Simulation summary

HISS + transition-state theory with a kT/h prefactor run on a Si dangling bond (backed by two O and one Si) near the interface of SiO2 on Si(111), 1.4 Å into the amorphous SiO2 from interface 1, total charge 0, reaction: Si• + H2 → Si-H + H (remark: one path at one site in one model; the released atom ends up bonded, not free; an end point may not be fully relaxed; more than one step, with one saddle converged; the same calculation in HSE06 missed its lab check) finished: log₁₀ of the forward reaction rate (s⁻¹) including zero-point energy at 125 °C = 5.9, log₁₀ of the forward reaction rate (s⁻¹) including zero-point energy at 400 °C = 9.0
r²SCAN + transition-state theory with a kT/h prefactor run on O vacancy near the interface of La-doped HfO2/SiO2 on Si(001), 1.8 Å into the amorphous HfO2 from interface 2, the first interface of SiO2 with HfO2, total charge +1, reaction: H in the O vacancy → the vacancy + H on a nearby anion (remark: one path at one site in one model; not checked against measurements) finished: log₁₀ of the forward reaction rate (s⁻¹) including zero-point energy at 125 °C = -27.1, log₁₀ of the forward reaction rate (s⁻¹) including zero-point energy at 400 °C = -10.5
r²SCAN + transition-state theory with a kT/h prefactor run on a Si dangling bond (backed by two N and one O) near the interface of Si4O5N2 on Si(001), 1.9 Å into the amorphous Si4O5N2 from interface 1, total charge 0, reaction: Si• + H2 → Si-H + H (remark: one path at one site in one model; not checked against measurements) finished: log₁₀ of the forward reaction rate (s⁻¹) including zero-point energy at 125 °C = 6.2, log₁₀ of the forward reaction rate (s⁻¹) including zero-point energy at 400 °C = 9.2
r²SCAN + transition-state theory with a kT/h prefactor run on a regular O atom near the interface of amorphous Al2O3 on amorphous InGa3Zn2O8, 1.9 Å into the amorphous Al2O3 from interface 1, total charge +1, reaction: O-H → H on another O, sought towards the channel's middle (remark: one path at one site in one model; may include a change elsewhere in the stack; not checked against measurements) finished: log₁₀ of the forward reaction rate (s⁻¹) including zero-point energy at 125 °C = 1.9, log₁₀ of the forward reaction rate (s⁻¹) including zero-point energy at 400 °C = 6.6, log10(k_rev/s⁻¹) with zero-point energy correction at 125 °C = 5.5, log10(k_rev/s⁻¹) with zero-point energy correction at 400 °C = 8.7
HISS + transition-state theory with a kT/h prefactor run on a Si dangling bond (backed by two Ge and one Si) near the interface of HfO2/SiO2 on Si0.75Ge0.25(001) strained to Si, 0.6 Å into the Si0.75Ge0.25 from interface 4, the lower (001) face of Si0.75Ge0.25 against SiO2, total charge +1, reaction: Si-H + H in a bond of the channel → bare Si + H2 (remark: one path at one site in one model; an end point may not be fully relaxed; the same calculation in HSE06 missed its lab check) finished: log₁₀ of the forward reaction rate (s⁻¹) including zero-point energy at 125 °C = 2.8, log₁₀ of the forward reaction rate (s⁻¹) including zero-point energy at 400 °C = 7.2
r²SCAN + transition-state theory with a kT/h prefactor run on a regular Hf-O bond near the interface of amorphous HfO2 on amorphous SiO2, 2.1 Å into the amorphous HfO2 from interface 1, total charge 0, reaction: Hf-O + HF → Hf-F + H-O (remark: one path at one site in one model; not checked against measurements) finished: log₁₀ of the forward reaction rate (s⁻¹) including zero-point energy at 125 °C = -1.6, log₁₀ of the forward reaction rate (s⁻¹) including zero-point energy at 400 °C = 4.5
HSE06 + transition-state theory with a kT/h prefactor run on an O vacancy near the interface of amorphous HfO2 on amorphous InGaZnO4, 2.6 Å into the amorphous InGaZnO4 from interface 2, total charge 0, reaction: the O vacancy + H2 → 2 H on its cations (remark: one path at one site in one model; not checked against measurements) finished: log₁₀ of the forward reaction rate (s⁻¹) including zero-point energy at 125 °C = 7.1, log₁₀ of the forward reaction rate (s⁻¹) including zero-point energy at 400 °C = 9.7, log10(k_rev/s⁻¹) with zero-point energy correction at 125 °C = -0.9, log10(k_rev/s⁻¹) with zero-point energy correction at 400 °C = 5.0
RPBE + transition-state theory with a kT/h prefactor run on normal In-O bond near the interface of a-SiO2 on a-InGaZnO4, 1.8 Å into the amorphous InGaZnO4 from interface 1, total charge 0, reaction: In-O + H2 → In-H + H-O (remark: one path at one site in one model; not checked against measurements) finished: log₁₀ of the forward reaction rate (s⁻¹) including zero-point energy at 125 °C = 9.9, log₁₀ of the forward reaction rate (s⁻¹) including zero-point energy at 400 °C = 11.4
RPBE + transition-state theory with a kT/h prefactor run on O vacancy in the near-interface region of amorphous Al2O3 on (001)-oriented bixbyite In2O3, 0.0 Å into the bixbyite In2O3 from interface 1, total charge 0, reaction: the O vacancy + H2 → 2 H on its cations (remark: one path at one site in one model; not checked against measurements) finished: log₁₀ of the forward reaction rate (s⁻¹) including zero-point energy at 125 °C = 2.5, log₁₀ of the forward reaction rate (s⁻¹) including zero-point energy at 400 °C = 7.0, log10(k_rev/s⁻¹) with zero-point energy correction at 125 °C = 4.4, log10(k_rev/s⁻¹) with zero-point energy correction at 400 °C = 8.1
HISS + transition-state theory with a kT/h prefactor run on Si dangling bond back-bonded to three Si atoms near the Si2N2O/Si(001) interface, 1.0 Å into the Si from interface 2, total charge -1, reaction: Si-H + H in a bond of the channel → bare Si + H2 (remark: one path at one site in one model; the bonds that change differ from those named; the same calculation in HSE06 missed its lab check) finished: log₁₀ of the forward reaction rate (s⁻¹) including zero-point energy at 125 °C = -14.7, log₁₀ of the forward reaction rate (s⁻¹) including zero-point energy at 400 °C = -3.2
LC-ωPBE + transition-state theory with a kT/h prefactor run on a Ga dangling bond (backed by three N) near the interface of SiO2 on the polar faces of Al0.25Ga0.75N, 0.6 Å into the Al0.25Ga0.75N from interface 1, the metal face, (0001), of Al0.25Ga0.75N against SiO2, total charge 0, reaction: among the atoms of Ga• + HF, a step that breaks O-H and forms O-H (remark: one path at one site in one model; a more direct path may be much lower; the reactants have a lower arrangement; not checked against measurements) finished: log₁₀ of the forward reaction rate (s⁻¹) including zero-point energy at 125 °C = -1.5, log₁₀ of the forward reaction rate (s⁻¹) including zero-point energy at 400 °C = 4.6
HISS + transition-state theory with a kT/h prefactor run on near-interfacial V_O in an amorphous HfO2/InGa3Zn2O8 bilayer, both layers amorphous, 2.6 Å into the amorphous InGa3Zn2O8 from interface 2, total charge 0, reaction: the O vacancy + H2 → 2 H on its cations (remark: one path at one site in one model; the H2 is bound to the site; not checked against measurements) finished: log₁₀ of the forward reaction rate (s⁻¹) including zero-point energy at 125 °C = 8.6, log₁₀ of the forward reaction rate (s⁻¹) including zero-point energy at 400 °C = 10.6, log10(k_rev/s⁻¹) with zero-point energy correction at 125 °C = -3.3, log10(k_rev/s⁻¹) with zero-point energy correction at 400 °C = 3.5